First-principles data

Task: estimate the HSE12 result for a (110) film of InMnI<sub>3</sub> (slab thickness of about 8 Å, indexed in the ordered cell, I atoms nearest the surface replaced with Cl).
Answer: VBM depth below vacuum 6.50 eV

Task: estimate the LDA result for the neutral rubidium self-interstitial in beta-RbSiH<sub>3</sub> (pure-element reservoirs, 30-atom supercell) (remark: doubtful: it includes the strain energy of another functional's geometry).
Answer: E<sub>f</sub> 1.12 eV

Q: What does HSE06 give for CeZn5 (P6/mmm) (remark: doubtful)?
A: The DOS spin polarization near E<sub>F</sub> is 3.06 %.

Q: What does PBEsol give for a neutral H interstitial in CsHSe (R3m) (36-atom cell, from the pure elements)?
A: The E<sub>f</sub> is 1.31 eV.

Q: What does MS1 give for the (110) surface of tetragonal Ti<sub>5</sub>Ru (#123) (t<sub>film</sub> = 8.5 Å) (remark: doubtful: it includes the strain energy of another functional's geometry)?
A: The surface energy per unit area is 1.98 J/m².

Task: estimate the r2SCAN+rVV10 result for a neutral aluminum vacancy defect in orthorhombic Al<sub>2</sub>BiSbO<sub>8</sub> (#65) (24 atoms/cell).
Answer: net μ<sub>spin</sub> per cell 3 μ_B and largest single-site spin moment (m<sub>max</sub>) 0.588 μ_B

Task: estimate the PBEsol result for a (10-10) film of BaSr (roughly 11 Å in thickness, outermost Ba sites occupied by Eu).
Answer: total magnetic moment per atom 1.24 μB/atom

Q: What does PBEsol give for Te substituting for Cl (site 1 of 2) in FrAuCl3 (I4/mmm) (1 in 24)?
A: The net μ<sub>spin</sub> per cell is 1 μ_B and the largest single-site spin moment (m<sub>max</sub>) is 0.427 μ_B.

Task: estimate the PBEsol result for the neutral phosphorus self-interstitial in triclinic Al<sub>6</sub>PAsSb<sub>4</sub> (#1) (pure-element reservoirs, 48-atom supercell).
Answer: E<sub>f</sub> 1.77 eV

Q: What does HSE06 give for a (11-20) film of Gd2O3 (about 7 Å thick, with La for the outermost Gd)?
A: The theoretical energy band gap is 3.56 eV.

Task: estimate the WC result for the (001) surface of tetragonal Na<sub>4</sub>SnSe<sub>4</sub> (#114) (t<sub>film</sub> = 7.3 Å).
Answer: electron affinity χ 4.00 eV

Q: What does r²SCAN give for Si substituting for Al (site 2 of 5) in Al5B2P2As5 (R3m) (1 in 15)?
A: The lattice parameter a is 3.796 Å, the c is 65.61 Å, the mean dopant-site bond length (CN = 4) is 2.343 Å and the relative variation of the volume per atom is -0.601 %.

Task: estimate the r2SCAN+rVV10 result for Nb substituting for Hf in HfCr2Al5 (C2/m) (1 in 4).
Answer: DOS within ~0.4 eV of E<sub>F</sub> 0.372 states/eV per atom, DOS spin polarization near E<sub>F</sub> -16.67 %, net μ<sub>spin</sub> per cell 26.18 μ_B and largest single-site spin moment (m<sub>max</sub>) 3.231 μ_B

Q: What does rev-vdW-DF2 give for monoclinic LaRhSi<sub>2</sub> (#11)?
A: The DOS within ~0.4 eV of E<sub>F</sub> is 0.562 states/eV per atom.

Q: What does PBEsol+D3(BJ) give for Ge substituting for P (site 1 of 2) in α-P3N5 (C2/c) (1 in 12) (remark: doubtful: the moment doesn't fit the electron count, so bands are partly filled on this k-mesh)?
A: The net μ<sub>spin</sub> per cell is 0.875 μ_B and the largest single-site spin moment (m<sub>max</sub>) is 0.083 μ_B.

Task: estimate the PBEsol result for a neutral calcium-on-bismuth antisite (site 2 of 2) in tetragonal Ca<sub>8</sub>AuBi<sub>5</sub> (#82) (pure-element reservoirs, 28-atom supercell).
Answer: E<sub>f</sub> 2.95 eV

Task: estimate the r²SCAN result for a neutral silicon vacancy defect (next to 3 Ru and 6 Zr) in monoclinic ZrRuSi (#9) (36 atoms/cell).
Answer: DOS within ~0.4 eV of E<sub>F</sub> 0.468 states/eV per atom

Task: estimate the r²SCAN result for a neutral yttrium-on-scandium antisite in tetragonal YScZn<sub>6</sub> (#123) (32 atoms/cell).
Answer: average outward relaxation of the first-neighbor shell around the defect 0.094 Å and maximum host-atom displacement 0.094 Å

Q: What does HSE06 give for a zinc-on-magnesium substitution in orthorhombic MgSeO<sub>4</sub> (#62) (site fraction 1/8)?
A: The theoretical largest gap near E<sub>F</sub> is 5.559 eV and the theoretical energy gap between occupied and unoccupied states is 5.559 eV.

Task: estimate the mBEEF result for Ni2CuAuTe8 (C2/m) (remark: doubtful: it includes the strain energy of another functional's geometry).
Answer: mixing energy relative to NiAuTe<sub>4</sub> and NiCuTe<sub>4</sub> in the P2/m structure 3.325 meV per atom

Task: estimate the PBEsol+U result for the (11-20) surface of rhombohedral CaPuO<sub>4</sub> (#166) (t<sub>film</sub> = 7.7 Å).
Answer: electron affinity χ 4.77 eV

Task: estimate the HSE06 result for an antimony-on-selenium substitution (next to 6 Pb) in monoclinic Pb<sub>3</sub>Sn<sub>2</sub>S<sub>3</sub>Se<sub>2</sub> (#8) (site fraction 1/6) (remark: doubtful: the cells may differ in a second way, such as a distortion that only some of them made, so their differences needn't come from the stated change).
Answer: theoretical largest gap near E<sub>F</sub> 0.405 eV and theoretical energy gap between occupied and unoccupied states 0.000 eV

Q: What does PBEsol give for Cr substituting for V in B2 VRu (Pm-3m) (12.5% Cr)?
A: The DOS within ~0.4 eV of E<sub>F</sub> is 1.453 states/eV per atom, the DOS spin polarization near E<sub>F</sub> is 18.42 %, the net μ<sub>spin</sub> per cell is 4.339 μ_B and the largest single-site spin moment (m<sub>max</sub>) is 2.372 μ_B.

Q: What does HISS give for trigonal K<sub>2</sub>Pb<sub>2</sub>AsSb (#156)?
A: The theoretical smallest direct gap is 0.890 eV and the hole effective mass (harmonic mean over directions) is 0.376 m_0.